Calculated properties

reaction Rh(MeCp)* → Rh(cyclo[C(CH2)CHCHCHCH])* + H* on Rh(211) precovered with 5.6 O per nm², in-plane cell area 1.07 nm²; harmonic transition-state theory on rev-vdW-DF2 (remark: this method missed its lab check on clean surfaces' barriers; the search may have missed a lower arrangement of the layer); log10 of the forward rate constant in s⁻¹ (200 °C): 4.8; log10 of the forward rate constant in s⁻¹ (300 °C): 6.1; log10 of the forward rate constant in s⁻¹ (400 °C): 7.0; log10 of the backward rate constant in s⁻¹ (300 °C, per site at unit coverages): 4.5
(CH3)2NNH2* + O* → CH3N(CH2)NH2* + OH* over Mo(110) at an O precoverage of 10.7 per nm², in-plane cell area 1.12 nm²; harmonic transition-state theory on r2SCAN+rVV10//rev-vdW-DF2 (remark: the same calculation in rev-vdW-DF2 missed its lab check on clean surfaces' barriers; the layer rearranges into a higher form than its reference, and a lower one may exist; the layer has a lower arrangement that the search missed; may be too fast, as any rise to the separated fragments isn't counted); log10 of the forward rate constant in s⁻¹ (200 °C, per site at unit coverages): -7.5; log10 of the forward rate constant in s⁻¹ (300 °C, per site at unit coverages): -3.9; log10 of the forward rate constant in s⁻¹ (400 °C, per site at unit coverages): -1.5
the reaction (MeCp)* → cyclo[C(CH2)CHCHCHCH]* + H* on Ir(100); harmonic transition-state theory on rev-vdW-DF2 (remark: this method missed its lab check on barriers); log10 of the forward rate constant in s⁻¹ (200 °C): 7.6; log10 of the forward rate constant in s⁻¹ (300 °C): 8.5; log10 of the forward rate constant in s⁻¹ (400 °C): 9.1; log10 of the backward rate constant in s⁻¹ (300 °C, per site at unit coverages): 4.1
the reaction Al(CH3)3* → Al(CH3)2* + CH3* on Ru(0001) precovered with 2.5 acac per nm², 1.59 nm² cell, acac: acetylacetonate; harmonic transition-state theory on rev-vdW-DF2 (remark: this method missed its lab check on clean surfaces' barriers; an adsorbed state may be short-lived; the barrier may be too low, as DFT didn't follow the whole path; the saddle is mainly another motion than the bond's breaking; may be too fast, as any rise to the separated fragments isn't counted); log10 of the forward rate constant in s⁻¹ (200 °C): 9.3; log10 of the forward rate constant in s⁻¹ (300 °C): 9.8; log10 of the forward rate constant in s⁻¹ (400 °C): 10.2